Simulation summary

crystal  symmetry  case  method  remark  result
monoclinic ordered CaAl0.75Ga0.25AsO  Cm, no. 8  -  HSE06  -  calculated band gap 2.47 eV
tetragonal La8Ge5As  I-4, no. 82  neutral germanium-site vacancy (site 1 of 2), 28-atom cell  HSE06  -  density of states within about 0.4 eV of the Fermi level 0.686 states/eV per atom
orthorhombic MgPtPdAg  Pmmm, no. 47  neutral silver on the platinum site, 32-atom cell  rev-vdW-DF2  -  density of states within about 0.4 eV of the Fermi level 0.376 states/eV per atom
tetragonal SrZr2Pt2  I4/mmm, no. 139  -  PBEsol  -  density of states within about 0.4 eV of the Fermi level 0.567 states/eV per atom
trigonal ZrPt3Se5Te3  P3m1, no. 156  neutral selenium-site vacancy (site 1 of 5), 36-atom cell, from the pure elements  rVV10  -  formation energy 1.70 eV
monoclinic Sr6SeTe5  C2/m, no. 12  -  PBEsol  -  volume 35.1 Å³ per atom
InGa5S6  P3m1  Zn substituting for In, 1 in 4  HSE06+D3(BJ)  -  calculated widest gap near the Fermi level 1.902 eV; largest spin moment on one atom 0.118 μB
(100)-oriented orthorhombic Cs2HgClBr3 surface  Immm, no. 71  13.6 Å film  r²SCAN+SOC  -  ionization energy 5.48 eV
hexagonal Ti4SnC2P  P-6m2, no. 187  -  PET-OMat-S (machine-learned potential)  -  lowest optical phonon at the zone centre (negative if imaginary) 99.00 cm⁻¹
tetragonal WPd3  I4/mmm, no. 139  -  PBEsol  -  volume 14.5 Å³ per atom
tetragonal La2AgBi  P4/mmm, no. 123  -  HSE06  -  density of states within about 0.4 eV of the Fermi level 0.708 states/eV per atom
rhombohedral Mg2InN  R-3m, no. 166  -  SCAN  doubtful  density of states within about 0.4 eV of the Fermi level 0.213 states/eV per atom